Computed values

With rev-vdW-DF2, we obtain for the Ge_Si defect 1.9 Å beneath the Co/Si-terminated (110) surface of CoSi2 (remark: this method missed its lab check on pure metals) a formation energy of substitutional Ge on the Si site (referenced to the elemental solids) of 0.69 eV and an impurity segregation energy, E(this site) − E(same site type 3.8 Å deep) of 0.00 eV.

Calculations on a substitutional Rh impurity at a lattice site 2.1 Å beneath the (110) surface of Mo with BEEF-vdW on rescaled rev-vdW-DF2 geometries (remark: the same calculation in rev-vdW-DF2 missed its lab check on pure metals) yield a formation energy of substitutional Rh on the Mo site (referenced to the elemental solids) of 0.55 eV and an impurity segregation energy, E(this site) − E(same site type 4.4 Å deep) of 0.01 eV.

Calculations on substitutional W (Ru site, 0.2 Å deep) in Ru/Si-terminated RuSi(110) (CsCl prototype) with RPBE on rescaled rev-vdW-DF2 geometries (remark: the same calculation in rev-vdW-DF2 missed its lab check on pure metals) yield a formation energy of substitutional W on the Ru site (referenced to the elemental solids) of 1.68 eV and an impurity segregation energy, E(this site) − E(same site type 4.2 Å deep) of -0.12 eV.

With r²SCAN+rVV10 on rescaled rev-vdW-DF2 geometries, we obtain for Mg_Rh in the outermost atomic layer of Rh(100) (remark: the same calculation in rev-vdW-DF2 missed its lab check on pure metals) a formation energy of substitutional Mg on the Rh site (referenced to the elemental solids) of -1.60 eV and an impurity segregation energy, E(this site) − E(same site type 3.7 Å deep) of -0.99 eV.

With r²SCAN+rVV10 on rescaled rev-vdW-DF2 geometries, we obtain for Al in place of one Si atom in the top plane of the Si/Ti-terminated TiSi(210) surface (axes b < c < a) (remark: the same calculation in rev-vdW-DF2 missed its lab check on pure metals) a formation energy of substitutional Al on the Si site (referenced to the elemental solids) of 1.14 eV and an impurity segregation energy, E(this site) − E(same site type 5.0 Å deep) of 0.18 eV.

With r²SCAN+rVV10 on rescaled rev-vdW-DF2 geometries, we obtain for O substituting for one W atom at a depth of 5.1 Å in Si-terminated tetragonal WSi2(112) (O shifts off the site during geometry optimization) (remark: the same calculation in rev-vdW-DF2 missed its lab check on pure metals) an E_sub (O from H2O(g) − H2(g), W to W(s)) of 3.39 eV.

With r²SCAN+rVV10 on rescaled rev-vdW-DF2 geometries, we obtain for one chlorine atom incorporated on the ruthenium sublattice of RuAl at 1.3 Å below the aluminum-terminated (100) face (remark: the same calculation in rev-vdW-DF2 missed its lab check on pure metals; metastable, as the impurity lies over 1 eV lower away from the site) an E_sub (Cl from HCl(g) − ½H2(g), Ru to Ru(s)) of 4.25 eV and an impurity segregation energy, E(this site) − E(same site type 4.3 Å deep) of 0.63 eV.

With RPBE on rescaled rev-vdW-DF2 geometries, we obtain for N in place of one Si atom 4.5 Å below the Mo/Si-terminated tetragonal MoSi2(110) surface (N relaxes off the site) (remark: the same calculation in rev-vdW-DF2 missed its lab check on pure metals) a substitutional impurity formation energy (μ_N set by gaseous NH3 minus 3/2 H2, μ_Si by bulk solid Si) of 4.36 eV.